DFT results

compound & system & functional & remark & ΔE_mix vs. isostructural 2D CrCl3 and 2D CrBr3 [meV per atom] \\
\hline
ordered CrBr2.5Cl0.5 & ultrathin sheet & PW91 & doubtful: the cell and its end members may not have kept one structure & 1.834 \\
Cr2BrCl5 & sheet & PBE & doubtful: it includes the strain energy of another functional's geometry & 1.577 \\